Computed values

the study of adsorption in BEEF-vdW (on RPBE's structures) gives the (010) surface of ZrGa2Ge (Cmcm) (slab: large) a standard deviation of the hydrogen adsorption energy over the BEEF-vdW ensemble of 0.07 eV, a BEEF-vdW uncertainty in the adsorption energy of OH of 0.14 eV and a BEEF-vdW ensemble uncertainty in the adsorption energy difference between H and OH of 0.12 eV.